DFT results

Formula	Space group	Case	Method	Remark	Substitution energy [eV]
tetragonal Al4PAs2Sb	P-42m, No. 111	Si-on-P substitution, 1 in every 8 substituted	PBE+D3(BJ)	doubtful: it includes the strain energy of another functional's geometry	2.11
Pt4GeSi3	Pm	Ga substituting for Si (site 2 of 3), 1 in 12	PBE	doubtful: it includes the strain energy of another functional's geometry	-0.36
Sc2ZrAs2Se2	Pmmm	P substituting for Se (next to 2 Sc and 2 Zr), 1 in 8	MACE-MPA-0 (machine-learned potential)	-	1.05
cubic K3SbTe4	I-43m, No. 217	P-on-Te substitution, 1 in every 16 substituted	PBEsol	-	1.90
monoclinic Te2GeO6	P2_1/c, No. 14	Cl-on-O substitution (site 2 of 3), 1 in every 24 substituted	PBEsol	-	2.36
rock-salt NaF	-	Cd-on-Na substitution, 1 in every 16 substituted	PBE	-	3.75
YIr2Si2	I4/mmm	Ge substituting for Si, 1 in 10	PBEsol	doubtful: it includes the strain energy of another functional's geometry	0.84
rhombohedral Si2CGe	R3m, No. 160	Al-on-Si substitution (3-fold site), 1 in every 14 substituted	PET-OMat-S (machine-learned potential)	-	-1.50
La3Sn	Pm-3m	Cd substituting for Sn, 1 in 8	PW91	doubtful: it includes the strain energy of another functional's geometry	1.27
C15b HfNi5	-	Au-on-Ni substitution (16-fold site), 1 in every 20 substituted	PET-OMat-S (machine-learned potential)	-	-0.53
PbI2	-	Bi substituting for Pb in a sheet, 1 in 12	PBEsol	-	1.77
defect chalcopyrite ZnGa2S4	I-4	Al substituting for Zn, 1 in 5	PET-OMat-S (machine-learned potential)	-	-0.52
tetragonal LaCoCuSi2	I-4m2, No. 119	Ni-on-Co substitution, 1 in every 5 substituted	PET-OMat-S (machine-learned potential)	-	-0.45
monoclinic In4GaAs5	Cm, No. 8	Sn-on-In substitution (site 4 of 4), 1 in every 12 substituted	PBEsol	doubtful	0.70
tetragonal Na2Zn2O3	P4_32_12, No. 96	N-on-O substitution (4-fold site), 1 in every 12 substituted	r2SCAN	-	4.53
triclinic In2Ga2AsSb3	P1, No. 1	Cd-on-Ga substitution (next to 4 Sb), 1 in every 8 substituted	r2SCAN+D3(BJ)	doubtful: it includes the strain energy of another functional's geometry	0.73
HgSiN2	R3m	In substituting for Si, 1 in 7	PBEsol	-	1.21
TaSe2	-	P-on-Se substitution in a sheet, 1 in every 24 substituted	PBE	-	1.34
rhombohedral TaSiC2	R3m, No. 160	P-on-Si substitution, 1 in every 7 substituted	PBE	-	1.01
trigonal WMoSTe3	P-3m1, No. 164	Sb-on-Te substitution (site 1 of 3), 1 in every 18 substituted	LDA	doubtful: it includes the strain energy of another functional's geometry	1.00
Al2PAs	P-4m2	Se substituting for As, 1 in 8	LDA	-	0.17
trigonal CdHgZn2S4	P3m1, No. 156	Al-on-Zn substitution (site 2 of 2), 1 in every 8 substituted	r2SCAN+rVV10	doubtful: it includes the strain energy of another functional's geometry	0.55
C54-TiSi2	-	Mn-on-Ti substitution, 1 in every 12 substituted	SevenNet-l3i5 (machine-learned potential)	-	0.98
Ag5Zn8	I-43m	Al substituting for Zn (12-fold site), 1 in 16	PBEsol	-	-0.16